Within r2SCAN+rVV10, triclinic RbKSnSe3 (space group P-1) is found to have a conduction-band effective mass at 20° from [10−1] of 0.38 mₑ, a conduction-band effective mass at 16° from [1−10] of 0.46 mₑ and a conduction-band effective mass at 15° from [101] of 0.66 mₑ. Within r2SCAN+rVV10, trigonal Li4TlBr5 (space group P3m1) is found to have a me* of 1.10 mₑ. Eu3Ni13B2 (space group P6/mmm) was studied in r²SCAN, where its magnetisation μ0M equals 0.85 T and its spin polarization at the Fermi level equals 74 %. Within r²SCAN, tetragonal MoCrIr6 (space group P4/mmm) is found to have a net spin moment of 0.28 μB per atom. orthorhombic Ba2AgSb3 (space group Fmmm) was studied in r2SCAN+rVV10, where its mean Bader atomic volume of barium equals 29.5 Å3, its mean Bader atomic volume of silver equals 27.8 Å3 and its mean Bader atomic volume of antimony equals 39.2 Å3. Within r²SCAN, tetragonal MgRh2Zn (space group P4/mmm) is found to have a Re(ε) at 633 nm of -3.4 and an imaginary dielectric function ε2(633 nm) of 9.5. monoclinic Sr5Ca3Si4 (space group Pm) was studied in r²SCAN, where its hole effective mass perpendicular to the bc plane equals 0.65 mₑ, its m*h,b equals 0.65 mₑ and its mh* (∥ c) equals 7.2 mₑ. rhombohedral ZrHSeBr (space group R3m) was studied in HSE, where its computed lowest direct bandgap equals 2.72 eV, its computed electronic band gap Eg with SOC included equals 2.34 eV and its computed smallest same-k valence-to-conduction gap with SOC equals 2.59 eV. Within r²SCAN, hexagonal BaSrNi4Ge2 (space group P-6m2) is found to have a worst-axis ρ0λ of 325 ×10⁻¹⁶ Ω m². orthorhombic RbK2MgCl5 (space group Immm) was studied in r2SCAN+rVV10, where its mean net atomic charge of Rb from Bader analysis equals 0.88 e, its mean net atomic charge of K from Bader analysis equals 0.86 e, its mean net atomic charge of Mg from Bader analysis equals 1.74 e and its mean net atomic charge of Cl from Bader analysis equals -0.87 e. hexagonal Ti3Se3S (space group P63/m) was studied in r²SCAN, where its Re(ε) at 633 nm equals 2.6 and its imaginary dielectric function ε2(633 nm) equals 7.9. monoclinic HfV3O9 (space group Cc) was studied in r2SCAN+U, where its hafnium 5d occupation number per atom equals 1.6, its Hf 5d-band center vs. VBM (occupied states) equals -5.22 eV, its vanadium 3d occupation number per atom equals 2.9, its V 3d-band center vs. VBM (occupied states) equals -5.18 eV, its oxygen 2p occupation number per atom equals 4.8 and its O 2p-band center vs. VBM (occupied states) equals -4.35 eV. orthorhombic CaLaRhPt (space group Amm2) was studied in r²SCAN, where its G equals 26.7 GPa, its E equals 71.6 GPa, its negative ratio of transverse to axial strain equals 0.34, its mass density equals 8.51 g/cm3, its bulk modulus of elasticity equals 75.6 GPa and its universal anisotropy index (5G_V/GR + KV/KR − 6) equals 0.17. tetragonal CaY2Cu2 (space group P4/mbm) was studied in r²SCAN, where its N(EF) equals 1.11 per eV per atom. Within r²SCAN, orthorhombic La2PtAgGe4 (space group Amm2) is found to have a nearest-neighbour bond length d(Pt–Ge) of 2.47 Å, a nearest-neighbour bond length d(Ag–Ge) of 2.50 Å, a nearest-neighbour bond length d(La–Ge) of 3.25 Å and a nearest-neighbour bond length d(La–Ag) of 3.33 Å. BaSrGa2 (space group Amm2) was studied in r²SCAN, where its barium 5d density of states at the Fermi energy per eV per barium atom equals 0.86, its strontium 4d density of states at the Fermi energy per eV per strontium atom equals 0.64, its gallium 4s density of states at the Fermi energy per eV per gallium atom equals 0.023 and its gallium 4p density of states at the Fermi energy per eV per gallium atom equals 0.95. BaPb2O2Te (space group P21/m) was studied in r2SCAN+rVV10 shifted to the HSE06 gap, where its computed absorption onset relative to the band gap equals 0.20 eV, its direct optical absorption onset E_onset at 10 μm⁻¹ equals 2.61 eV, its α at 589 nm (direct transitions only) equals 0.00 per μm and its ideal solar conversion efficiency of a 0.5 micron thick PV cell without phonon-assisted absorption equals 13.6 %. rhombohedral Ti2Se3 (space group R-3) was studied in r²SCAN, where its mean Bader atomic volume of titanium equals 10.2 Å3 and its mean Bader atomic volume of selenium equals 27.4 Å3. orthorhombic Rb2RhS2 (space group Immm) was studied in r2SCAN+rVV10, where its V/N equals 25.8 Å³ per atom. Within HSE, CdSbI (space group P21/m) is found to have a computed lowest direct bandgap of 0.97 eV, a computed electronic band gap Eg with SOC included of 0.89 eV and a computed smallest same-k valence-to-conduction gap with SOC of 0.89 eV. Ni2Pd4P3 (space group Amm2) was studied in r²SCAN, where its energy width ΔE of the hyperbolic window equals 0.00 eV and its average imaginary part of the interband relative permittivity (800–2500 nm) equals 26. Within r²SCAN, MnCu4Zn (space group P4/mmm) is found to have a manganese 3d occupation number per atom of 5.6, an occupied Mn 3d band center relative to the Fermi level of -3.16 eV, a copper 3d occupation number per atom of 9.8, an occupied Cu 3d band center relative to the Fermi level of -3.26 eV, a zinc 3d occupation number per atom of 10 and an occupied Zn 3d band center relative to the Fermi level of -7.71 eV. Within r²SCAN, shandite Rh3Sn2S2 (space group R-3m) is found to have a N(EF) with SOC of 0.54 per eV per atom. Within r2SCAN+rVV10, monoclinic Rb3Bi2USe6 (space group C2/m) is found to have a magnitude of the spin contribution to the uranium magnetic moment in the presence of SOC of 2.47 μ_B. Within r²SCAN, Hf6NbSn2 (space group P-62m) is found to have a nearest-neighbour bond length d(Hf–Nb) of 2.72 Å and a nearest-neighbour bond length d(Hf–Sn) of 2.94 Å. monoclinic CrIrO4 (space group P2/c) was studied in r2SCAN+U, where its N(EF) equals 0.33 per eV per atom. monoclinic Sr6Co4O13 (space group C2/m) was studied in r2SCAN+U, where its mean Bader atomic volume of strontium equals 16.0 Å3, its mean Bader atomic volume of cobalt equals 7.8 Å3 and its mean Bader atomic volume of oxygen equals 13.3 Å3. tetragonal KLaSe4 (space group P4/nbm) was studied in r2SCAN+rVV10, where its conduction-band effective mass parallel to the ab plane equals 0.38 mₑ and its electron effective mass along the c axis equals 5.0 mₑ. Within r2SCAN+rVV10, rhombohedral AlSiSe (space group R-3m) is found to have a conduction-band effective mass parallel to the ab plane of 0.57 mₑ and an electron effective mass along the c axis of 0.69 mₑ. Within r2SCAN+rVV10, La2PtAs (space group Cmcm) is found to have a worst-axis ρ0λ of 92.4 ×10⁻¹⁶ Ω m². tetragonal Rh5Ir4Pt (space group P4/mmm) was studied in r²SCAN, where its Re(ε) at 633 nm equals -32 and its imaginary dielectric function ε2(633 nm) equals 37. Within r2SCAN+U, trigonal Na14Mn2O9 (space group P-3) is found to have a net spin moment of 0.40 μB per atom.